Simulation summary

monoclinic MnV$_{3}$O$_{9}$ in C2/c by r2SCAN+U => atomic volume 15.0 Å³ per atom
orthorhombic Mg$_{2}$Au$_{5}$Ga in Pbam by r²SCAN => 5d-projected electron count per Au site in the occupied bands 9.7, centre of gravity of the occupied Au 5d states with respect to the Fermi energy -5.05 eV, 4s-projected electron count per Ga site in the occupied bands 1.4, centre of gravity of the occupied Ga 4s states with respect to the Fermi energy -7.04 eV, 4p-projected electron count per Ga site in the occupied bands 2.8, centre of gravity of the occupied Ga 4p states with respect to the Fermi energy -4.32 eV
trigonal KTlPaCl$_{6}$ in P$\bar{3}$1c by r2SCAN+rVV10 => energy above the convex hull 33 meV per atom, cohesive energy 4.06 eV per atom, density 3.73 g/cm3, formation energy per atom including spin-orbit coupling -2.038 eV per atom
tetragonal Ru$_{2}$PdZn$_{9}$ in P4/mmm by r²SCAN => magnitude of the Pd quadrupole coupling constant 13.0 MHz, highest-frequency Pd NQR line 3.89 MHz
orthorhombic CsLuZnS$_{3}$ in Cmcm by r2SCAN+rVV10 => hole eff. mass (a direction) 0.34 mₑ, hole effective mass along c 2.0 mₑ, hole effective mass along b 7.5 mₑ
ZrFe4Ga in F-43m by r²SCAN => average atomic basin volume of zirconium from Bader analysis 13.6 Å³, average atomic basin volume of iron from Bader analysis 13.3 Å³, average atomic basin volume of gallium from Bader analysis 15.6 Å³
Y4NiB14 in P4/mnc by r²SCAN => V$_{zz}$(Y) -5.29 ×10²¹ V/m², asymmetry parameter of the electric field gradient at Y 0.29, V$_{zz}$(Ni) 4.98 ×10²¹ V/m², asymmetry parameter of the electric field gradient at Ni 0.00, magnitude of the Ni quadrupole coupling constant 19.5 MHz, highest-frequency Ni NQR line 9.75 MHz
monoclinic (ClO$_{2}$)BF$_{4}$ in Cc by HSE => calculated direct gap E$_{g}$^dir 4.06 eV, calculated band gap with SOC 4.06 eV
monoclinic Na$_{3}$AgF$_{6}$ in P2$_{1}$/c by r²SCAN => Curie temp. 5.2 K, molecular-field ordering temperature 7.0 K, Curie–Weiss temperature 7.0 K, width of the magnon spectrum 3.5 meV, D$_{sw}$ 8.3 meV Å², micromagnetic exchange constant 0.05 pJ/m
La4Bi2AsP in P2/m by r2SCAN+rVV10 => average QTAIM charge of La 1.62 e, average QTAIM charge of Bi -1.49 e, average QTAIM charge of As -1.71 e, average QTAIM charge of P -1.77 e
rhombohedral SrY$_{2}$Ag$_{2}$Al$_{7}$ in R$\bar{3}$m by r²SCAN => 400–700 nm absorption cross section per volume of a sphere in water in the small-particle limit 13 μm²/μm³, 700–1350 nm absorption cross section per volume of a sphere in water in the small-particle limit 4.6 μm²/μm³
monoclinic SnSbTe$_{3}$ in P2$_{1}$/m by r2SCAN+rVV10 => bulk elastic modulus 34 GPa